{"formula": "SiBr3 on the Mo/Si-terminated (110) surface of tetragonal MoSi2", "xc": "r2SCAN+rVV10//rev-vdW-DF2", "remark": "the same calculation in rev-vdW-DF2 missed its lab check", "formation energy (against HBr(g), SiH4(g) and H2(g)) [eV]": -4.43}
{"formula": "diamond-cubic Ge", "sg": "Fd-3m", "case": "interstitial Ti, at the measured lattice, charge +1, spin 3/2, about Td symmetry, nucleus: Ge with 4 Ge at 2.45 Å, 6.19 Å from the atom with the most spin, mean of 12 alike", "xc": "HSE06", "remark": "the isotropic part lacks core polarization", "isotropic ⁷³Ge hyperfine coupling a [MHz]": -1.34, "axial ⁷³Ge hyperfine coupling b (A∥ = a + 2b) [MHz]": -0.04}
{"formula": "Si2Cl6* dissociation to 2 SiCl3* on the Si termination of CoSi2(111), precovered with 5.4 Co per nm²", "case": "1.12 nm² cell", "xc": "RPBE//rev-vdW-DF2", "remark": "the path may rise further; only an estimate, as no saddle converged", "energy of the transition state relative to the gas-phase reactant [eV]": 0.44}
{"formula": "HCN* → CN* + H*, Al/Cu-terminated θ-CuAl2(101)", "xc": "optB88-vdW//rev-vdW-DF2", "remark": "the same calculation in rev-vdW-DF2 missed its lab check; a much lower path may exist", "activation barrier from the adsorbed reactant [eV]": 1.48, "energy of the transition state relative to the gas-phase reactant [eV]": -0.03}
{"formula": "amorphous phase of In-Ga-Zn-O with 1:4:1 cation stoichiometry", "case": "O atom (bonded to 3 Ga; to 2 Ga without the defect; 3.53 Å from the defect) at an O vacancy with one H 2.5 Å away (charge +1; as H on metal; the missing O was bonded to 3 Ga; the metals nearest to the vacant site are Ga at 1.8 Å, Ga at 2.2 Å, Ga at 2.3 Å, Zn at 2.8 Å and Ga at 3.1 Å)", "xc": "HSE06 on r2SCAN geometries", "remark": "such values missed their lab check; a learned potential made the glass", "quadrupole coupling C_Q of ¹⁷O [MHz]": -5.76}
{"formula": "regular Si-O bond near the a-Al2O3/a-SiO2 interface", "case": "0.4 Å into the amorphous Al2O3 from interface 1, total charge 0, reaction: Si-O + H2 → Si-H + H-O", "xc": "HSE06", "remark": "one path at one site in one model; more than one step, with one saddle converged; not checked against measurements", "energy of the transition state relative to the neutral site alone and H2 in the gas [eV]": 3.10}
{"formula": "α-cristobalite SiO2(101) with a single-silanol density of 4.9 nm⁻²", "case": "band of the rock of CH3 bonded to N (the highest in wavenumber of 3 such; 3 modes per cell) at the reacting site after the step Hf-O-H* + Hf(NMe2)4 → Hf-O-Hf(NMe2)3* + HNMe2 (earlier: HfCl4 binds at O-H and loses Cl as HCl, then H2O replaces the grafted group's Cl with OH, releasing HCl (three times)), 1.6 nm² cell", "xc": "r2SCAN+rVV10", "remark": "not checked against measurements; the product may have lower forms", "infrared intensity (per cell, field normal to the surface) [km/mol]": 36}
{"formula": "amorphous indium gallium oxide (1:2 In:Ga) with one O replaced by Cl", "case": "mean over sites", "xc": "HSE06 (relaxed in HSE06)", "remark": "a learned potential made the glass; not checked against measurements; a lower hop is often missed; one hop doesn't show how mobile it is", "lowest single-hop barrier (charge +1, Cl moves to another place) [eV]": 1.96}
{"formula": "NH2/NH-terminated β-Si3N4(0001) (6.0 NH2/nm², 6.0 NH/nm²)", "case": "etch step (*N)2(*NH)Si(SH) + HF(g) + H2O(g) → (*N)2SiF(SH) + *NH2 + H2O(g) (HF breaking the Si-N back bond (to *NH), with H2O as the proton's relay), 1.50 nm² cell", "xc": "r2SCAN+rVV10", "remark": "this method missed its lab check on barriers; a higher saddle may lie on the way; a proton is already shared or passed in the adsorbed state; the path runs on past a lower adduct", "activation barrier (from the adsorbed state) [eV]": 2.17, "overall barrier (largest rise from any state to a later one, desorption included) [eV]": 2.70}
{"formula": "SiHI2 adsorbed on Ni-terminated δ-Ni2Si(100) (axes b < a < c) precovered with 22.9 Ni per nm²", "case": "1.05 nm² cell", "xc": "r2SCAN+rVV10//rev-vdW-DF2", "remark": "the same calculation in rev-vdW-DF2 missed its lab check on clean surfaces; may include the slab's own magnetism; an adsorbed state may be short-lived", "formation energy (against HI(g), SiH4(g) and H2(g)) [eV]": -4.40}
{"formula": "regular Si atom (as a self-trapping site) near the interface of SiO2 on Si3N4", "case": "2.4 Å into the amorphous Si3N4 from interface 1, at a site bonded to 4 N", "xc": "HSE06", "remark": "one site in one model", "net spin moment (charge state 0) [μB]": 0.00}
{"formula": "2H-WS2", "sg": "P63/mmc", "case": "interstitial H, net spin 0 μB at charge +1 and 1 μB at charge 0, in a metastable form at charge +1", "xc": "HSE06", "remark": "one vibration describes it poorly; such values missed their lab check", "Huang Rhys factor (charge +1, from the geometry of charge 0)": 11, "effective phonon energy (charge +1, along the +1/0 configuration coordinate) [meV]": 61, "effective phonon energy (charge 0, along the +1/0 configuration coordinate) [meV]": 60}
{"formula": "β-Ga2O3", "case": "C_{O}–Cl_{O} center, charge 0, spin 1/2, on the O site with 3 Ga at a mean 1.91 Å and the O site with 4 Ga at a mean 2.01 Å, about Cs symmetry, nucleus: O with 4 Ga at 1.86 to 2.14 Å, 2.79 Å from the atom with the most spin, mean of 2 alike", "xc": "HSE06", "remark": "this charge is never the stable one", "isotropic ¹⁷O hyperfine coupling a [MHz]": -14.9, "axial ¹⁷O hyperfine coupling b (A∥ = a + 2b) [MHz]": -5.69, "quadrupole coupling eQVzz/h of ¹⁷O [MHz]": -2.94, "field-gradient asymmetry η": 0.89, "net spin on the atom (in its Voronoi cell) [electrons]": 0.031, "net s spin on the atom (in its PAW sphere) [electrons]": 0.002}
{"formula": "bare β-Mo2N(001)", "case": "recoil ejection of N from the surface, kick along the outward normal to the N atom, which has 5 N-Mo bonds to the surface and is outermost, 1.44 nm² cell at 0 K", "xc": "r2SCAN molecular dynamics", "remark": "not checked against measurements", "threshold recoil energy [eV]": 8.52, "ratio of the threshold recoil energy to the frozen-atom removal energy": 1.03}
{"formula": "an adatom of In on free-standing monolayer 1T-ZrSe2", "xc": "r2SCAN+rVV10", "remark": "depends on the cell's size; not checked against measurements", "binding energy of the free neutral atom to the sheet (positive if bound) [eV]": 2.48}
{"formula": "In4AsP3", "sg": "No. 215", "case": "Bi_{P} defect, an ordered alloy", "xc": "DD-RSH-CAM", "only stable charge [e]": 0.00}